Calculated properties

rock salt ScN(001) surface, 13.6 Å thick film; HSE06; electron affinity 3.08 eV
θ-Al2O3(100) surface, 11.4 Å thick film; LDA; electron affinity 2.69 eV; vs lab value: Al2O3 (phase not stated): electron affinity 1.35 eV
GeCrTe3, Ga replacing Cr in a sheet, substitution level 1/6; rSCAN; net spin moment of the cell 15 μB; largest spin moment on one atom 3.242 μB
Zr2Br3Cl5 (P1, No. 1); LDA; energy of mixing from ZrCl4 and ZrBr4 in the P2/c structure 2.914 meV/atom
SnGeSiN4 (P21/m, No. 11), neutral missing Ge atom, 28 atoms per supercell, pure elements as reference; r2SCAN (remark: doubtful: it includes the strain energy of another functional's geometry); formation energy 9.23 eV
Cs2PbCdBr6 (P4/mmm); PET-OMat-S (machine-learned potential); shear modulus (Hill average) 8.42 GPa; Young's modulus (Hill average) 22.29 GPa; elastic constant C11 33.30 GPa; elastic constant C12 21.14 GPa; elastic constant C13 9.90 GPa; elastic constant C33 40.90 GPa
WMoSe2Te2 (P3m1, No. 156), Ta replacing W, substitution level 1/4; SevenNet-l3i5 (machine-learned potential) (remark: doubtful: it includes the strain energy of another functional's geometry); substitution energy -0.52 eV
ZrNb (P21/m); PBEsol; lattice constant a 3.019 Å; lattice constant b 4.596 Å; lattice constant c 5.765 Å; density 7.800 g/cm³; mean distance to the nearest neighbour 2.821 Å; β of the conventional cell 101.4 °